First-principles data

[harmonic transition-state theory on rev-vdW-DF2] reaction of adsorbed RuOF4 with adsorbed AlH3 to form adsorbed AlH3F and RuOF3 on Ru(0001) (remark: this method missed its lab check on barriers): log10 of the forward rate constant in s⁻¹ (200 °C, per site at unit coverages) = 11.1, log10 of the forward rate constant in s⁻¹ (300 °C, per site at unit coverages) = 11.2, log10 of the forward rate constant in s⁻¹ (400 °C, per site at unit coverages) = 11.3, log10 of the backward rate constant in s⁻¹ (300 °C, per site at unit coverages) = -9.4